Q: What does r²SCAN on HSE06 geometries give for Au on Si's site in 3C-SiC (space group F-43m) (3C polytype, charge -1, spin 1, about C3v symmetry, nucleus: C with 3 Si at 1.83 to 1.85 Å and 1 Au at 2.14 Å, 2.14 Å from the atom with the most spin, mean of 3 alike) (remark: the ground state is unsure; in a test radical the isotropic part was over 25% off the all-electron value)?
A: The isotropic ¹³C hyperfine coupling constant is 27.2 MHz and the axial component b of the carbon-13 hyperfine tensor (A∥ = a + 2b) is 14.5 MHz.

Q: What does DD-PBE0 on HSE06 geometries give for the O(C)–N(C) pair in diamond (C) (charge 0, spin 1/2, about Cs symmetry, nucleus: C with 4 C at 1.53 to 1.55 Å, 2.33 Å from the atom with the most spin)?
A: The isotropic ¹³C hyperfine coupling constant is 29.0 MHz, the axial component b of the carbon-13 hyperfine tensor (A∥ = a + 2b) is 2.96 MHz and the ∫(ρ↑ − ρ↓) dV over the atom's Voronoi cell is 0.026 electrons.